DFT results

- MgSc4ZnO8 [R3m], Li(Zn), 1-in-4 replacement: DFT (PBEsol) substitution energy 1.17 eV
- Hg2Zn4S5Se [P3m1], In(Hg) (site 1 of 2), 1-in-6 replacement: rev-vdW-DF2 (remark: doubtful: it includes the strain energy of another functional's geometry) substitution energy -0.30 eV
- ZrGe2N4 [R3m], Al(Ge) (3-fold site), 1-in-8 replacement: hybrid DFT (HSE06) (remark: doubtful: it includes the strain energy of another functional's geometry) substitution energy -0.66 eV
- Ba3Pd7In2 [C2/m], Pb substituting for In, 1 in 6: DFT (r2SCAN) substitution energy 0.65 eV
- InSnI3 [Cmcm], Te(I) (site 2 of 2), 1-in-18 replacement: DFT (LDA) (remark: doubtful: it includes the strain energy of another functional's geometry) substitution energy 1.52 eV
- IrO2 [Pa-3], Ti substituting for Ir, 1 in 16: DFT (PBEsol) substitution energy -6.36 eV
- IrP2 [P2_1/c], Fe(Ir), 1-in-12 replacement: SevenNet-l3i5 (machine-learned potential) substitution energy 0.49 eV
- PtGaGe [F-43m], Au substituting for Pt, 1 in 8: DFT (LDA) (remark: doubtful: it includes the strain energy of another functional's geometry) substitution energy 0.97 eV
- FeSi [Pm-3m], In(Fe), 1-in-16 replacement: MACE-MPA-0 (machine-learned potential) substitution energy 5.85 eV
- Au6CuIn3 [R-3], Pd(Au) (next to 5 Au, 1 Cu and 5 In), 1-in-24 replacement: BEEF-vdW (remark: doubtful: it includes the strain energy of another functional's geometry) substitution energy -0.52 eV
- K2LiNiF6 [Fm-3m], Rb substituting for K, 1 in 6: hybrid DFT (HSE06) (remark: doubtful: the cells may differ in a second way, such as a distortion that only some of them made, so their differences needn't come from the stated change) substitution energy 0.36 eV
- FeAl2B2 [P4/mbm], Ge substituting for Al, 1 in 16: hybrid DFT (HSE06) (remark: doubtful: the cell isn't fully relaxed) substitution energy 1.69 eV
- D03 Fe3Ga [Fm-3m], Mg(Ga), 1-in-8 replacement: DFT (PBEsol) substitution energy 1.62 eV
- SrB2F8 [C2/m], Zn substituting for B, 1 in 8: DFT (r2SCAN) substitution energy 6.40 eV
- RuFeTe4 [P2/m], Bi substituting for Te (3-fold site), 1 in 16: hybrid DFT (HSE06) substitution energy 1.33 eV
- rhombohedral BaTiO3 [R3m], Mg(Ba), 1-in-9 replacement: DFT (PBEsol) substitution energy 2.69 eV